crystal, theory, remark, result
a-Ta0.69Zr0.31Ox, r²SCAN+rVV10, a learned potential made the glass; this method failed its lab check; its conductivities tend to be low, vibrational thermal conductivity at 600 K in the Allen–Feldman model 0.889 W/(m K)
a-Hf0.57Zr0.23Ta0.15Si0.05Ox, r²SCAN+rVV10, a learned potential made the glass; this method failed its lab check; its conductivities tend to be low, vibrational thermal conductivity at 600 K in the Allen–Feldman model 1.00 W/(m K)
a-Ti0.56Ta0.25Bi0.19Ox, r²SCAN+rVV10, a learned potential made the glass; this method failed its lab check; its conductivities tend to be low, vibrational thermal conductivity at 100 K in the Allen–Feldman model 0.380 W/(m K); vibrational thermal conductivity at 150 K in the Allen–Feldman model 0.542 W/(m K); vibrational thermal conductivity at 200 K in the Allen–Feldman model 0.662 W/(m K); vibrational thermal conductivity at 250 K in the Allen–Feldman model 0.750 W/(m K); vibrational thermal conductivity at 400 K in the Allen–Feldman model 0.895 W/(m K); vibrational thermal conductivity at 500 K in the Allen–Feldman model 0.942 W/(m K)
a-Se0.45Si0.31As0.24, r²SCAN+rVV10, a learned potential made the glass; this method failed its lab check; its conductivities tend to be low, vibrational thermal conductivity at 100 K in the Allen–Feldman model 0.141 W/(m K); vibrational thermal conductivity at 150 K in the Allen–Feldman model 0.154 W/(m K); vibrational thermal conductivity at 200 K in the Allen–Feldman model 0.162 W/(m K); vibrational thermal conductivity at 250 K in the Allen–Feldman model 0.167 W/(m K); vibrational thermal conductivity at 400 K in the Allen–Feldman model 0.173 W/(m K); vibrational thermal conductivity at 500 K in the Allen–Feldman model 0.174 W/(m K)